Simulation summary

[r2SCAN+rVV10] BaMgTe₂ [Pnma]: density = 4.77 g cm⁻³, energy relative to the most stable decomposition products = 28 meV/atom, cohesive energy = 3.81 eV/atom
[r2SCAN+rVV10] Cs₂PdAu₂ [Cmcm]: density = 7.84 g cm⁻³, energy relative to the most stable decomposition products = 79 meV/atom, cohesive energy = 2.91 eV/atom, density of states at the Fermi level = 0.35 per eV per atom
[r2SCAN+rVV10] AlSbO₄ (aluminum antimonate) [Pnc2]: density = 5.88 g cm⁻³, cohesive energy = 5.34 eV/atom
[r2SCAN] sillimanite (Al₂SiO₅) [Pnma]: density = 3.24 g cm⁻³, energy relative to the most stable decomposition products = -2 meV/atom, cohesive energy = 6.46 eV/atom; vs measured: density = 3.25 g/cm³ (sillimanite, natural fibrous gem)
[r2SCAN+rVV10] Na₂Ba₂HgPo₂Te [R3̄m]: density = 6.13 g cm⁻³, energy relative to the most stable decomposition products = 34 meV/atom, cohesive energy = 3.17 eV/atom
[r2SCAN] CdInAlSnN₄ [I4̄]: density = 6.35 g cm⁻³, cohesive energy = 4.04 eV/atom
[r2SCAN] GdBO₃ (gadolinium borate) [R3̄c]: density = 5.78 g cm⁻³, energy relative to the most stable decomposition products = 43 meV/atom, cohesive energy = 7.01 eV/atom
[r2SCAN+rVV10] Cr4SeS3 [I4/mmm]: density = 4.79 g cm⁻³, energy relative to the most stable decomposition products = 26 meV/atom, cohesive energy = 4.20 eV/atom, density of states at the Fermi level = 0.38 per eV per atom
[PBEsol] Ta3SiB4 [Pmmm]: density = 12.16 g cm⁻³, energy relative to the most stable decomposition products = 147 meV/atom, density of states at the Fermi level = 0.40 per eV per atom
[r2SCAN+rVV10] Y₄Ag₂Sb [I4̄2d]: density = 6.18 g cm⁻³, energy relative to the most stable decomposition products = 129 meV/atom, cohesive energy = 4.27 eV/atom, density of states at the Fermi level = 0.97 per eV per atom
[r2SCAN] Sc₂Hf₅Nb₃C₁₀ [C2/m]: density = 9.50 g cm⁻³, energy relative to the most stable decomposition products = 2 meV/atom, cohesive energy = 7.68 eV/atom, density of states at the Fermi level = 0.15 per eV per atom
[r2SCAN] Tl₂SnB₆O₁₂ [R3̄]: density = 5.05 g cm⁻³, energy relative to the most stable decomposition products = 13 meV/atom, cohesive energy = 6.00 eV/atom
[r2SCAN+rVV10] Hf₂SiAs₃ [P4̄m2]: density = 9.42 g cm⁻³, energy relative to the most stable decomposition products = -2 meV/atom, cohesive energy = 5.39 eV/atom, density of states at the Fermi level = 0.26 per eV per atom
[r2SCAN+rVV10] ZnBeGe₂N₄ [I4̄]: density = 5.63 g cm⁻³, energy relative to the most stable decomposition products = 37 meV/atom, cohesive energy = 4.68 eV/atom
[r2SCAN] Ti3Ni20B6 [Fm-3m]: density = 8.10 g cm⁻³, energy relative to the most stable decomposition products = -20 meV/atom, cohesive energy = 5.38 eV/atom, density of states at the Fermi level = 0.72 per eV per atom
[SCAN] BaAcSiO₃N [Pnma]: density = 7.03 g cm⁻³
[r2SCAN] ZrOsB [P6̄2m]: density = 12.07 g cm⁻³, cohesive energy = 7.37 eV/atom, density of states at the Fermi level = 0.26 per eV per atom
[r2SCAN] LiSr₂SiB₃O₉ [P6₃/m]: density = 4.27 g cm⁻³, energy relative to the most stable decomposition products = 164 meV/atom, cohesive energy = 6.15 eV/atom
[r2SCAN] Pb₃NdAlTi₃O₁₂ [Cm]: density = 7.31 g cm⁻³
[PBEsol] LaYO₂ [Pnma]: density = 5.07 g cm⁻³, energy relative to the most stable decomposition products = 134 meV/atom, density of states at the Fermi level = 0.16 per eV per atom
[r2SCAN] Ni₁₆Ge₁₅Te [Amm2]: density = 7.99 g cm⁻³, energy relative to the most stable decomposition products = 37 meV/atom, cohesive energy = 4.44 eV/atom, density of states at the Fermi level = 0.43 per eV per atom
[r2SCAN] HfAs2O7 [P21/c]: density = 4.68 g cm⁻³, energy relative to the most stable decomposition products = -34 meV/atom, cohesive energy = 5.28 eV/atom
[r2SCAN] wurtzite MgSe [P63mc]: density = 3.27 g cm⁻³, energy relative to the most stable decomposition products = -730 meV/atom, cohesive energy = 3.60 eV/atom; vs measured: MgSe (phase not stated): cohesive energy = 662 kJ/mol (heats of formation); MgSe (rock salt, Fm-3m): density = 4.2 g/cm³
[r2SCAN+rVV10] Pb₂₁BiV₆O₂₈(PO₄)₇ [R3]: density = 7.56 g cm⁻³, cohesive energy = 5.08 eV/atom